Simulation summary

Q: What does HSE06+BSE give for AlBN2 [R3m, No. 160]?
A: The n at 589 nm including e–h interaction is 2.271.

Task: estimate the PBEsol result for InGa2PSb2 [Cm, No. 8].
Answer: min. optical phonon freq. at Γ (imag. as negative) 43.11 1/cm, mean phonon thermal conductivity κph at a temperature of 300 K 10.92 W/(m K) and average lattice thermal conductivity of the isotopically pure crystal at 300 K 11.03 W/(m K)

Q: What does SOGGA give for KRbLaYTe4 [P2/m, No. 10] (-0.8% biaxial strain in the (001) plane)?
A: The computed Eg is 1.18 eV.

Task: estimate the SevenNet-l3i5 (machine-learned potential) result for SrLaFe2O6 [Fm-3m, No. 225].
Answer: θD^el 445.9 K